First-principles data

## InGaZnO4 in the amorphous state, In atom (with a share of the trapped electrons; neighbours O at 2.16, 2.18 and 2.32 Å; H at 2.12 Å; nearest metal Zn at 2.63 Å; 1.94 Å from the defect) at an O vacancy holding one H (charge -1; as H on metal; the missing O was bonded to 2 In and 1 Zn; nearest metals In at 1.9 Å, Zn at 2.2 Å, In at 2.2 Å, Ga at 3.3 Å and Ga at 3.6 Å)
r²SCAN results
remark: a learned potential made the glass; it may ionize in a larger cell; metals trap two of the electrons, and in HSE06 such forms are almost never as stable as charge +1; includes a lasting rearrangement of the glass
excess s-electron population in the atomic sphere over that of the same atom in the absence of the defect: 0.23

## a-In–Ga–Zn–O with cation ratio In:Ga:Zn = 1:3:6, In atom (with a share of the trapped electrons; neighbours O at 2.17, 2.17, 2.18 and 2.35 Å; nearest metal Zn at 2.91 Å; 5.68 Å from the defect) at interstitial H (charge -1; as a hydroxyl; nearest metals Ga at 2.3 Å, Zn at 2.4 Å, Zn at 2.7 Å, Zn at 2.8 Å and In at 3.0 Å)
r²SCAN results
remark: a learned potential made the glass; metals trap two of the electrons, and in HSE06 such forms are almost never as stable as charge +1
excess s-electron population in the atomic sphere over that of the same atom in the absence of the defect: 0.09

## amorphous In-Ga-Zn oxide (In:Ga:Zn = 2:3:1), Ga atom (with a share of the trapped electrons; neighbours O at 1.82, 1.91 and 1.92 Å; nearest metal In at 2.69 Å; 1.37 Å from the defect) at an O vacancy (charge 0; the missing O was bonded to 1 In, 1 Ga and 1 Zn; nearest metals Ga at 1.4 Å, Zn at 2.0 Å, In at 2.0 Å, In at 3.3 Å and Zn at 3.4 Å)
r²SCAN results
remark: a learned potential made the glass
excess s-electron population in the atomic sphere over that of the same atom in the absence of the defect: 0.07

## a-In–Ga–Zn–O with cation ratio In:Ga:Zn = 1:2:1, In atom (with a share of the trapped electrons; neighbours O at 2.12, 2.16, 2.18 and 2.46 Å; nearest metal Ga at 2.67 Å; 1.44 Å from the defect) at an O vacancy (charge 0; the missing O was bonded to 1 In, 2 Ga and 1 Zn; nearest metals In at 1.4 Å, Ga at 1.8 Å, Zn at 2.5 Å, Ga at 2.5 Å and Ga at 3.5 Å)
r²SCAN results
remark: a learned potential made the glass
excess s-electron population in the atomic sphere over that of the same atom in the absence of the defect: 0.14

## a-In–Ga–Zn–O with cation ratio In:Ga:Zn = 5:1:6, In atom (with a share of the trapped electrons; neighbours O at 2.10, 2.16 and 2.23 Å; nearest metal Zn at 2.56 Å; 3.57 Å from the defect) at interstitial H (charge -1; as a hydroxyl; nearest metals In at 2.2 Å, Zn at 2.4 Å, Zn at 2.5 Å, In at 2.5 Å and In at 2.9 Å)
r²SCAN results
remark: a learned potential made the glass; metals trap two of the electrons, and in HSE06 such forms are almost never as stable as charge +1; includes a lasting rearrangement of the glass
excess s-electron population in the atomic sphere over that of the same atom in the absence of the defect: 0.17

## amorphous In-Zn oxide (In:Zn = 5:1), In atom (with a share of the trapped electrons; neighbours O at 2.12, 2.16 and 2.32 Å; nearest metal In at 2.82 Å; 2.87 Å from the defect) at interstitial H (charge -1; as a hydroxyl; nearest metals In at 2.4 Å, In at 2.6 Å, In at 2.6 Å, In at 2.9 Å and In at 3.0 Å)
r²SCAN results
remark: a learned potential made the glass; it may ionize in a larger cell; metals trap two of the electrons, and in HSE06 such forms are almost never as stable as charge +1; includes a lasting rearrangement of the glass
excess s-electron population in the atomic sphere over that of the same atom in the absence of the defect: 0.20

## a-In–Ga–Zn–O with cation ratio In:Ga:Zn = 2:2:1, Ga atom (with a share of the trapped electrons; neighbours O at 1.84, 1.92 and 2.02 Å; nearest metal In at 2.64 Å; 3.41 Å from the defect) at interstitial H (charge -1; as a hydroxyl; nearest metals Ga at 2.7 Å, In at 2.7 Å, In at 2.8 Å, In at 2.9 Å and In at 3.1 Å)
r²SCAN results
remark: a learned potential made the glass; metals trap two of the electrons, and in HSE06 such forms are almost never as stable as charge +1
excess s-electron population in the atomic sphere over that of the same atom in the absence of the defect: 0.14

## amorphous In-Ga-Zn oxide (In:Ga:Zn = 4:2:3), In atom (with a share of the trapped electrons; neighbours O at 2.16, 2.18, 2.24, 2.25 and 2.28 Å; nearest metal In at 2.80 Å; 4.8 Å from the defect) at interstitial H (charge -1; as a hydroxyl; nearest metals In at 2.6 Å, In at 2.7 Å, In at 2.8 Å, In at 2.8 Å and Zn at 3.1 Å)
r²SCAN results
remark: a learned potential made the glass; it may ionize in a larger cell; metals trap two of the electrons, and in HSE06 such forms are almost never as stable as charge +1; includes a lasting rearrangement of the glass
excess s-electron population in the atomic sphere over that of the same atom in the absence of the defect: 0.08

## In2O3 in the amorphous state, In atom (with a share of the trapped electrons; neighbours O at 2.15, 2.23, 2.24, 2.36 and 2.36 Å; nearest metal In at 2.85 Å; 3.03 Å from the defect) at interstitial H (charge -1; as a hydroxyl; nearest metals In at 2.2 Å, In at 2.4 Å, In at 2.5 Å, In at 3.0 Å and In at 3.4 Å)
r²SCAN results
remark: a learned potential made the glass; it may ionize in a larger cell; metals trap two of the electrons, and in HSE06 such forms are almost never as stable as charge +1
excess s-electron population in the atomic sphere over that of the same atom in the absence of the defect: 0.05

## a-In–Ga–Zn–O with cation ratio In:Ga:Zn = 10:1:1, In atom (with a share of the trapped electrons; neighbours O at 2.16, 2.23, 2.33 and 2.55 Å; nearest metal In at 3.20 Å; 3.32 Å from the defect) at interstitial H (charge -1; as a hydroxyl; nearest metals In at 2.5 Å, In at 2.8 Å, In at 2.8 Å, Ga at 2.8 Å and Zn at 2.9 Å)
r²SCAN results
remark: a learned potential made the glass; it may ionize in a larger cell; metals trap two of the electrons, and in HSE06 such forms are almost never as stable as charge +1; includes a lasting rearrangement of the glass
excess s-electron population in the atomic sphere over that of the same atom in the absence of the defect: 0.19

## a-In–Ga–Zn–O with cation ratio In:Ga:Zn = 4:1:1, In atom (with a share of the trapped electrons; neighbours O at 2.13, 2.18, 2.25 and 2.30 Å; nearest metal In at 2.84 Å; 4.41 Å from the defect) at interstitial H (charge -1; as a hydroxyl; nearest metals In at 2.4 Å, In at 2.5 Å, In at 2.8 Å, In at 2.9 Å and In at 2.9 Å)
r²SCAN results
remark: a learned potential made the glass; it may ionize in a larger cell; metals trap two of the electrons, and in HSE06 such forms are almost never as stable as charge +1; includes a lasting rearrangement of the glass
excess s-electron population in the atomic sphere over that of the same atom in the absence of the defect: 0.11

## a-In-Ga-O (cation ratio In:Ga = 1:5), In atom (with a share of the trapped electrons; neighbours O at 2.11, 2.17, 2.28, 2.28 and 2.46 Å; nearest metal Ga at 2.81 Å; 2.15 Å from the defect) at an O vacancy (charge 0; the missing O was bonded to 1 In and 3 Ga; nearest metals Ga at 1.3 Å, In at 2.2 Å, Ga at 2.4 Å, Ga at 3.0 Å and In at 3.5 Å)
r²SCAN results
remark: a learned potential made the glass
excess s-electron population in the atomic sphere over that of the same atom in the absence of the defect: 0.08